DFT results

formula & space group & functional & result \\
\hline
half-Heusler ZrRhSb & - & r²SCAN+rVV10 & magnetic moment per atom 0.0 μB/atom \\
BaFe2(P2O7)2 & P-1, #2 & PBEsol+DMFT at 600 K, paramagnetic & max. local √⟨m_z²⟩ (DMFT) 4.75 μB; largest dynamically screened local magnetic moment along a single axis in the paramagnetic phase (DMFT) 4.73 μB; Eg (DMFT, paramagnetic) 4.87 eV \\